Relaxed structures from a DFT study of interstitial H in Mg3CdTe4 (P-43m)

They can include metastable forms and reference structures, such as a clean host or a free molecule. Learned potentials proposed many of the starting structures, and made any amorphous part.

A periodic cell (Cd6HMg18Te24, atomic moments summing to 0.5 μB), relaxed in HSE06:
49
Lattice="6.4584 -6.4584 6.4584 6.4584 -6.4584 -6.4584 6.4584 12.9167 0" pbc="T T T"
Te 8.022 -4.847 -4.839
Te 11.291 -1.57 -4.835
Te 8.085 1.641 -4.819
Te 11.246 4.809 -4.842
Mg 9.764 -6.369 -3.306
Mg 6.431 -3.229 -3.218
Mg 9.695 0.043 -3.215
Mg 12.919 3.264 -3.233
Mg 9.682 6.474 -3.25
Te 8.143 -8.049 -1.699
Te 8.138 -1.669 -1.666
Te 14.508 -1.683 -1.703
Te 11.317 -4.856 -1.571
Te 4.851 1.603 -1.624
Te 11.296 1.663 -1.626
Te 8.106 4.819 -1.645
Te 11.27 8.088 -1.626
Te 8.1 11.256 -1.647
Mg 9.67 -9.67 -0.031
Cd 6.492 -6.473 -0.038
Cd 12.991 -6.547 0.017
Mg 3.241 -3.224 0.021
Mg 9.696 -3.237 0.028
Mg 16.106 -3.227 -0.032
Cd 6.507 -0.044 -0.025
Cd 12.933 -0.029 -0.045
Mg 9.689 3.232 0.019
Cd 6.492 6.496 -0.047
Mg 3.308 3.142 0.101
Te 11.265 -8.102 1.637
Te 8.088 -4.831 1.64
Te 4.864 -1.64 1.634
Te 11.289 -1.625 1.634
Te 8.102 1.604 1.629
Te 14.547 1.631 1.596
Te 11.295 4.839 1.619
Te 8.089 8.108 1.639
H 4.461 1.969 2.05
Mg 9.685 -6.454 3.235
Mg 12.904 -3.226 3.235
Mg 9.681 -0.024 3.248
Mg 6.369 3.154 3.15
Mg 12.912 3.219 3.197
Mg 9.664 6.438 3.215
Mg 6.471 -3.239 3.255
Te 11.271 1.646 4.806
Te 11.253 8.085 4.804
Te 8.162 -1.713 4.859
Cd 12.872 6.409 6.403

A periodic cell (Cd6HMg18Te24, charge +1), relaxed in DD-RSH-CAM:
49
Lattice="6.4584 -6.4584 6.4584 6.4584 -6.4584 -6.4584 6.4584 12.9167 0" pbc="T T T"
H 12.029 5.614 -5.373
Te 11.291 -1.613 -4.773
Te 8.062 1.612 -4.777
Te 8.163 -4.774 -4.73
Te 11.029 4.595 -4.529
Mg 9.738 -6.484 -3.179
Mg 6.43 -3.222 -3.187
Mg 12.892 -3.245 -3.201
Mg 9.662 -0.026 -3.204
Mg 6.409 3.206 -3.199
Mg 12.984 3.105 -3.067
Mg 9.522 6.541 -3.068
Te 17.684 1.679 -1.657
Te 8.134 11.238 -1.659
Te 8.111 -8.101 -1.606
Te 11.301 -4.849 -1.587
Te 8.125 -1.699 -1.621
Te 14.514 -1.613 -1.625
Te 4.822 1.597 -1.59
Te 11.197 1.634 -1.587
Te 8.018 4.795 -1.571
Te 11.258 8.101 -1.602
Mg 16.005 -3.314 -0.064
Cd 6.459 -6.458 0.013
Cd 12.958 -6.539 -0.003
Mg 9.701 -3.271 0.044
Cd 6.504 -0.068 0
Cd 12.839 -0.001 0.016
Mg 3.305 3.249 0.045
Cd 6.394 6.512 0.011
Mg 9.676 -9.674 0.067
Mg 3.241 -3.227 0.066
Mg 9.628 3.226 0.07
Te 14.511 1.637 1.65
Te 11.257 4.829 1.636
Te 11.297 -8.113 1.657
Te 8.092 -4.842 1.676
Te 11.258 -1.657 1.673
Te 4.826 -1.634 1.657
Te 8.064 1.613 1.68
Te 8.083 8.096 1.66
Mg 9.731 -6.464 3.221
Mg 6.459 -3.213 3.215
Mg 9.668 -0.02 3.241
Mg 12.869 3.246 3.215
Mg 9.667 6.427 3.222
Te 8.134 -1.702 4.834
Te 11.241 1.663 4.812
Cd 6.906 -5.995 6.065

A periodic cell (Cd6HMg18Te24, atomic moments summing to 0.6 μB), relaxed in DD-RSH-CAM:
49
Lattice="6.4584 -6.4584 6.4584 6.4584 -6.4584 -6.4584 6.4584 12.9167 0" pbc="T T T"
Te 7.971 -4.852 -4.86
Te 11.323 -1.594 -4.811
Te 8.097 1.617 -4.823
Te 11.248 4.778 -4.803
Mg 9.791 -6.342 -3.315
Mg 6.439 -3.209 -3.19
Mg 9.721 0.028 -3.232
Mg 6.475 3.231 -3.232
Mg 12.965 3.265 -3.219
Mg 9.689 6.46 -3.232
Te 8.172 -8.033 -1.695
Te 1.663 -1.652 -1.652
Te 8.174 -1.678 -1.66
Te 14.557 -1.631 -1.656
Te 11.287 1.695 -1.65
Te 11.354 -4.84 -1.592
Te 4.881 1.595 -1.631
Te 8.094 4.839 -1.633
Te 11.282 8.086 -1.632
Mg 9.698 -9.667 -0.036
Cd 12.961 -6.561 0.002
Cd 6.485 -6.483 -0.018
Mg 3.25 -3.233 0.011
Mg 9.752 -3.249 0.017
Mg 16.114 -3.237 -0.01
Cd 6.515 -0.086 0.003
Cd 12.92 0.051 -0.038
Mg 9.676 3.237 0.012
Cd 6.449 6.53 -0.026
Mg 3.344 3.132 0.105
Te 8.119 -4.824 1.624
Te 4.857 -1.667 1.647
Te 11.316 -1.619 1.631
Te 8.109 1.614 1.641
Te 14.586 1.65 1.612
Te 11.297 4.815 1.625
Te 8.108 8.113 1.637
Te 11.274 -8.116 1.65
H 3.879 1.805 1.837
Mg 9.706 -6.439 3.227
Mg 6.507 -3.239 3.242
Mg 9.697 -0.024 3.234
Mg 6.456 3.211 3.216
Mg 12.94 3.227 3.2
Mg 9.689 6.442 3.201
Te 11.266 1.673 4.787
Te 11.273 8.095 4.786
Te 8.19 -1.718 4.86
Cd 12.807 6.346 6.389

A periodic cell (Cd6HMg18Te24, charge -1), relaxed in DD-RSH-CAM:
49
Lattice="6.4584 -6.4584 6.4584 6.4584 -6.4584 -6.4584 6.4584 12.9167 0" pbc="T T T"
Te 7.874 -4.871 -4.851
Te 11.272 -1.429 -4.807
Te 8.084 1.664 -4.793
Te 11.178 4.783 -4.833
Mg 10.04 -6.003 -3.543
Mg 6.409 -3.244 -3.194
Mg 9.695 0.105 -3.176
Mg 12.95 3.343 -3.21
Mg 9.661 6.49 -3.246
Te 8.254 -7.956 -1.815
Te 14.412 -1.76 -1.818
Te 8.18 -1.705 -1.678
Te 4.891 1.572 -1.639
Te 11.308 1.737 -1.617
Te 8.071 4.864 -1.621
Te 11.252 8.079 -1.602
Te 11.373 -4.904 -1.383
Mg 9.641 -9.621 -0.084
Cd 6.559 -6.533 -0.102
Mg 16.022 -3.197 -0.079
Cd 12.988 -0.022 -0.119
Mg 3.243 -3.202 0.031
Cd 6.522 -0.113 -0.003
Mg 9.664 3.26 0.031
Cd 6.432 6.577 -0.02
Cd 13.076 -6.67 0.095
Mg 9.732 -3.244 0.072
Mg 3.568 2.879 0.441
Te 8.071 -4.824 1.648
Te 11.301 -1.574 1.642
Te 8.128 1.581 1.625
Te 14.552 1.662 1.578
Te 11.29 4.867 1.608
Te 11.23 -8.135 1.673
Te 4.882 -1.677 1.666
Te 8.084 8.158 1.651
H 4.607 1.836 1.838
Mg 6.022 2.882 2.914
Mg 9.678 -6.433 3.235
Mg 12.892 -3.198 3.236
Mg 12.903 3.24 3.176
Mg 9.604 6.416 3.219
Mg 6.519 -3.22 3.321
Mg 9.643 -0.061 3.301
Te 11.235 1.698 4.776
Te 14.547 4.806 4.808
Te 11.208 8.09 4.773
Te 8.281 -1.829 4.958
Cd 12.775 6.376 6.388

A periodic cell (Cd6HMg18Te24, atomic moments summing to 0.6 μB), relaxed in DD-RSH-CAM:
49
Lattice="6.4584 -6.4584 6.4584 6.4584 -6.4584 -6.4584 6.4584 12.9167 0" pbc="T T T"
Te 8.072 -4.832 -4.825
Te 11.289 -1.594 -4.831
Te 8.084 1.63 -4.833
Te 11.246 4.82 -4.84
Mg 9.747 -6.415 -3.275
Mg 6.447 -3.241 -3.217
Mg 9.687 0.029 -3.23
Mg 12.915 3.273 -3.238
Mg 9.671 6.465 -3.243
Te 8.121 -8.061 -1.675
Te 8.148 -1.684 -1.666
Te 14.514 -1.66 -1.689
Te 11.266 1.682 -1.657
Te 11.323 -4.86 -1.599
Te 1.646 -1.647 -1.646
Te 4.867 1.593 -1.632
Te 8.074 4.841 -1.638
Te 11.267 8.089 -1.641
Cd 12.929 0.039 -0.058
Cd 12.969 -6.567 0.007
Mg 3.232 -3.233 0
Mg 9.721 -3.244 0.016
Mg 16.099 -3.219 -0.026
Cd 6.501 -0.092 -0.005
Mg 9.663 3.242 -0.001
Mg 16.135 3.237 -0.038
Cd 6.445 6.538 -0.026
Cd 12.918 6.452 -0.007
Mg 3.312 3.156 0.053
Te 11.266 -8.129 1.641
Te 8.116 -4.834 1.635
Te 11.305 -1.623 1.62
Te 8.105 1.605 1.626
Te 14.555 1.654 1.617
Te 11.267 4.824 1.63
Te 8.092 8.122 1.647
Te 4.843 -1.679 1.652
H 4.468 1.94 2.071
Mg 9.7 -6.463 3.234
Mg 6.484 -3.266 3.25
Mg 12.916 -3.23 3.225
Mg 9.691 -0.026 3.23
Mg 6.412 3.176 3.168
Mg 12.914 3.236 3.21
Mg 9.663 6.449 3.221
Te 8.163 -1.713 4.831
Te 11.247 1.669 4.79
Te 11.266 8.081 4.808
Cd 12.91 6.441 6.445

A periodic cell (Cd6HMg18Te24, atomic moments summing to 0.5 μB), relaxed in r2SCAN+rVV10:
49
Lattice="6.4584 -6.4584 6.4584 6.4584 -6.4584 -6.4584 6.4584 12.9167 0" pbc="T T T"
Te 11.315 4.86 -4.991
Te 8.117 -4.801 -4.791
Te 11.287 -1.621 -4.806
Te 8.088 1.629 -4.794
Mg 9.698 -6.469 -3.205
Mg 6.443 -3.224 -3.215
Mg 12.923 -3.22 -3.224
Mg 9.683 -0.013 -3.203
Mg 6.44 3.22 -3.206
Mg 12.796 3.31 -3.151
Mg 9.777 6.326 -3.145
H 11.119 4.618 -2.586
Te 11.267 -11.26 -1.644
Te 8.097 -8.094 -1.609
Te 4.817 -4.818 -1.608
Te 11.292 -4.814 -1.626
Te 1.659 -1.653 -1.646
Te 8.079 -1.636 -1.617
Te 14.554 -1.628 -1.63
Te 4.82 1.628 -1.61
Te 11.287 1.573 -1.579
Te 8.04 4.821 -1.582
Cd 12.927 -6.452 -0.002
Cd 6.472 -6.438 0.013
Mg 16.102 -3.281 -0.026
Mg 9.691 -3.224 -0.001
Cd 6.477 0.019 0.033
Mg 9.707 3.24 -0.014
Mg 16.129 3.215 0.038
Mg 3.244 3.25 0.014
Mg 9.668 9.671 0.042
Cd 12.968 0 0.063
Cd 6.471 6.511 0.058
Te 11.291 -8.086 1.633
Te 4.824 -1.625 1.637
Te 11.288 -1.646 1.642
Te 11.29 4.832 1.642
Te 8.109 -4.806 1.66
Te 14.62 1.576 1.714
Te 8.113 1.653 1.651
Te 8.043 8.149 1.707
Mg 9.704 -6.455 3.232
Mg 6.461 -3.207 3.234
Mg 9.699 -0.001 3.224
Mg 12.93 3.211 3.216
Mg 9.675 6.469 3.217
Te 8.106 -1.625 4.83
Te 11.29 1.63 4.822
Cd 6.563 -6.354 6.373
